Calculated properties

Formula & Symmetry & Case & Theory & Remark & Result \\
\hline
orthorhombic In$_2$PtBa & Cmcm, #63 & axes a < c < b & r2SCAN meta-GGA & - & unit-cell parameter a 4.534 angstrom; unit cell dimension b 11.856 angstrom; lattice parameter c 8.067 angstrom \\
layered hexagonal phase of Al$_{0.75}$Sc$_{0.25}$N with an yttrium cation fraction of 2.08%, constrained to stay flat & - & stress-free, one quasi-random Al35Sc12YN48 cell & DFT-LDA & not checked against measurements & a lattice parameter 3.391 angstrom; lattice constant c 4.218 angstrom \\
wurtzite-structure GaN containing 8.33 at.% magnesium and 4.17 at.% tantalum relative to total cations & - & stress-free, one quasi-random Ga42Mg4Ta2N48 cell & r2SCAN meta-GGA & not checked against measurements & a lattice parameter 3.211 angstrom; lattice constant c 5.202 angstrom \\
B1-phase GaN with Y occupying 41.7% of cation sites & - & stress-free, one quasi-random Ga28Y20N48 cell & DFT-LDA & not checked against measurements & a lattice parameter 4.556 angstrom \\
wurtzite-structure Al$_{0.75}$Sc$_{0.25}$N with 8.33% of its cation sites occupied by Y & - & (0001) film at -3% biaxial strain, one quasi-random Al32Sc12Y4N48 cell & DFT (PBEsol) & not checked against measurements & a lattice parameter 3.191 angstrom; lattice constant c 5.189 angstrom \\
co-substituted layered hexagonal AlN (no buckling allowed) with Hf at a cation fraction of 8.33% and C at an anion fraction of 8.33% & - & stress-free, one quasi-random Al44Hf4C4N44 cell & DFT (PBEsol) & not checked against measurements & a lattice parameter 3.345 angstrom; lattice constant c 4.237 angstrom \\
random wurtzite Ga0.917Sc0.083N alloy & - & - & r2SCAN meta-GGA & - & a$_0$ 3.213 angstrom; lattice constant c 5.198 Å; mean Ga-N bond distance 1.952 angstrom; mean N-Sc bond distance 2.068 angstrom \\
wurtzite-structure GaN with 33.3% of its cation sites occupied by Lu & - & (0001) film at +3% biaxial strain, one quasi-random Ga32Lu16N48 cell & r2SCAN meta-GGA & not checked against measurements & a lattice parameter 3.466 angstrom; lattice constant c 5.111 angstrom \\
wurtzite-structure AlN containing 25 at.% magnesium and 25 at.% hafnium relative to total cations & - & stress-free, one quasi-random Al24Mg12Hf12N48 cell & r2SCAN meta-GGA & not checked against measurements & a lattice parameter 3.320 angstrom; lattice constant c 5.021 angstrom \\
anatase TiO2 & - & (100) film at +1% biaxial strain, space group Imma, the ideal anatase cell's axes & DFT-LDA & not checked against measurements & unit cell parameter a 3.711 angstrom; unit-cell dimension b 3.780 angstrom; lattice parameter c 9.556 angstrom; volume per f.u. 33.51 Å3 \\
Pca2₁ HfO$_2$ with 6.25% La on cation sites, compensated by vacancies on 1.56% of O sites & - & stress-free, one quasi-random Hf30La2O63 cell & r2SCAN meta-GGA & not checked against measurements & a lattice parameter 5.281 angstrom; cell length b 5.057 angstrom; lattice constant c 5.106 angstrom \\
rock salt AlN with In on 4.17% of the cation sites & - & stress-free, one quasi-random Al46In2N48 cell & DFT (PBEsol) & not checked against measurements & a lattice parameter 4.078 angstrom \\